Q: What does optB88-vdW on rev-vdW-DF2 geometries give for an ordered monolayer of the phosphonic acid C4H11O3P (R-PO(OH)2 → RPO3H* + ½ H2, R = butyl) on unfunctionalized TiC(100) (4.29 molecules/nm², 2 per cell) (remark: this kind of calculation missed its lab check; such changes were mostly too negative; noisy by about 0.05 eV)?
A: The work function change upon coating is -0.20 eV.

Task: estimate the rev-vdW-DF2 result for an ordered monolayer of the carboxylic acid C13H23F3O2 (R-COOH → RCOO* + ½ H2, R = 12,12,12-trifluorododecyl) on clean tantalum (110) surface (3.72 molecules/nm², 2 per cell) (remark: this kind of calculation missed its lab check; such changes were mostly too negative; a carboxylate has bent over, and binds through its carbon too).
Answer: work function change upon coating -0.28 eV

Q: What does rev-vdW-DF2 give for an ordered monolayer of the carboxylic acid C7HF5O2 (R-COOH → RCOO* + ½ H2, R = pentafluorophenyl) on bare Ir(111) (3.14 molecules per nm², 2 per cell) (remark: this kind of calculation missed its lab check; such changes were mostly too negative)?
A: The work function change upon coating is -0.35 eV.

Q: What does BEEF-vdW on rev-vdW-DF2 geometries give for an ordered monolayer of the phosphonic acid C11H23O3P (R-PO(OH)2 → RPO3H* + ½ H2, R = undec-10-enyl) on clean nickel (111) surface (3.85 molecules/nm², 1 per cell) (remark: this kind of calculation missed its lab check; such changes were mostly too negative)?
A: The work function change upon coating is -0.71 eV.

Task: estimate the r2SCAN+rVV10 on rev-vdW-DF2 geometries result for an ordered monolayer of the phosphonic acid C12H11O3P (R-PO(OH)2 → RPO3H* + ½ H2, R = biphenyl-4-yl) on clean silver (111) surface (4.63 molecules/nm², 2 per cell) (remark: this kind of calculation missed its lab check; such changes were mostly too negative).
Answer: work function change upon coating -0.85 eV

Q: What does BEEF-vdW on rev-vdW-DF2 geometries give for an ordered monolayer of the sulfonic acid C4H10O3S (R-SO3H → RSO3* + ½ H2, R = butyl) on clean aluminum (111) surface (4.84 molecules/nm², 1 per cell) (remark: this kind of calculation missed its lab check; such changes were mostly too negative; a thicker slab binds a little more weakly)?
A: The work function change upon coating is -1.89 eV.

Task: estimate the rev-vdW-DF2 result for an ordered monolayer of the carboxylic acid C13H26O2 (R-COOH → RCOO* + ½ H2, R = dodecyl) on clean titanium (0001) surface (4.49 molecules/nm², 1 per cell) (remark: this kind of calculation missed its lab check; r2SCAN+rVV10's magnetism here may be an artefact; such changes were mostly too negative; a carboxylate has bent over, and binds through its carbon too; without spin, though the layer may be magnetic).
Answer: work function change upon coating -1.44 eV

Task: estimate the rev-vdW-DF2 result for an ordered monolayer of the carboxylic acid C12H24O3 (R-COOH → RCOO* + ½ H2, R = 11-hydroxyundecyl) on clean tungsten (110) surface (4.72 molecules/nm², 1 per cell) (remark: this kind of calculation missed its lab check; such changes were mostly too negative; a carboxylate has bent over, and binds through its carbon too).
Answer: work function change upon coating -0.62 eV

Task: estimate the r2SCAN+rVV10 on rev-vdW-DF2 geometries result for an ordered monolayer of the thiol C8H18S (R-SH → RS* + ½ H2, R = octyl) on clean niobium (110) surface (4.34 molecules/nm², 1 per cell) (remark: this kind of calculation missed its lab check; such changes were mostly too negative).
Answer: work function change upon coating -2.27 eV

Task: estimate the optB88-vdW on rev-vdW-DF2 geometries result for an ordered monolayer of the phosphonic acid C12H27O3P (R-PO(OH)2 → RPO3H* + ½ H2, R = dodecyl) on clean copper (110) surface (4.46 molecules/nm², 2 per cell) (remark: this kind of calculation missed its lab check; such changes were mostly too negative; noisy by about 0.05 eV; a thicker slab binds a little more weakly).
Answer: work function change upon coating -0.46 eV

Q: What does r2SCAN+rVV10 on rev-vdW-DF2 geometries give for an ordered monolayer of the carboxylic acid C13H26O2 (R-COOH → RCOO* + ½ H2, R = dodecyl) on bare WC(0001), ending in W (3.9 molecules per nm², 2 per cell) (remark: this kind of calculation missed its lab check; such changes were mostly too negative; a carboxylate has bent over, and binds through its carbon too)?
A: The work function change upon coating is -1.54 eV.

Task: estimate the BEEF-vdW on rev-vdW-DF2 geometries result for an ordered monolayer of the phosphonic acid C6H7O3P (R-PO(OH)2 → RPO3H* + ½ H2, R = phenyl) on bare ZrN(100) (3.18 molecules per nm², 1 per cell) (remark: this kind of calculation missed its lab check; such changes were mostly too negative).
Answer: work function change upon coating 0.10 eV